DFT results

1. MgGa2TiO6 (R3): DFT-PBEsol V/N 10 Å³ per atom
2. indium monosulfide (Pnnm, orthorhombic), under biaxial strain of -1.6% in the (001) plane: DFT-r2SCAN strain energy per atom 3.835 meV/atom, average in-plane stress (tensile positive) -1.569 GPa
3. MoIr2Ga (P4/mmm, tetragonal): DFT-HSE06 average DOS within approximately ±0.2 eV of the Fermi level 0.255 states/eV per atom, mean Fermi velocity ⟨vF⟩ 8.114 10⁵ m/s
4. BeZn3S4 (P-43m), +1.6% uniaxial strain along [001], other dimensions held: N12 average electronic part of the relative permittivity 5.341, directionally averaged long-wavelength refractive index 2.311, ne − no 0.013
5. YSc2AlN4 (R-3m, rhombohedral), under biaxial strain of +1.6% in the (10-10) plane: r2SCAN+D3(BJ)-ATM strain energy per atom 7.560 meV/atom, average in-plane stress (tensile positive) 6.503 GPa
6. TiPtNiZn (I-4m2, tetragonal), -1.5% axial strain in the [100] direction: DFT-HSE06 wavenumber of the lowest-lying optical phonon at the Brillouin zone centre (negative if imaginary) 140.3 cm⁻¹
7. RbAlSbH (P3m1): DFT-r2SCAN E_f -0.5 eV atom⁻¹
8. FeCu4S4 (I-42m, tetragonal): DFT-PBEsol wavenumber of the lowest-lying optical phonon at the Brillouin zone centre (negative if imaginary) 83.64 cm⁻¹
9. Hf2TiS5Se (Cm, monoclinic), +1.5% axial strain in the [100] direction: r2SCAN+D3(BJ) V/N 22 Å³ per atom
10. KInS2 (I-4m2, tetragonal): PET-OMat-S+D3(BJ) (machine-learned potential) C44 13.45 GPa, νH 0.304, longitudinal sound speed in the polycrystalline material 3.975 km s⁻¹, aggregate shear-wave velocity VS 2.110 km s⁻¹, ΘD (elastic) 238.0 K
11. CrRh3 (Pm-3m, cubic): DFT-HSE06 (remark: doubtful) computed bandgap energy 0.0 eV
12. NbMo2C2 (R-3m, rhombohedral): PET-OMAD-S (machine-learned potential) C44 25.39 GPa, νH 0.389, longitudinal sound speed in the polycrystalline material 6.308 km s⁻¹, aggregate shear-wave velocity VS 2.694 km s⁻¹, ΘD (elastic) 398.4 K
13. Na2MgZrSe4 (P2/m, monoclinic): DFT-HSE06 computed minimum direct band gap 1.472 eV
14. PbGe2Si5 (Cm, monoclinic): DFT-r2SCAN V/N 23 Å³ per atom
15. HfNi6Ge (P-6m2, hexagonal): AM05 average DOS within approximately ±0.2 eV of the Fermi level 0.489 states/eV per atom
16. Hf3Si2 (P4/mbm, tetragonal), under biaxial strain of -1% in the (001) plane: vdW-DF-cx V/N 18 Å³ per atom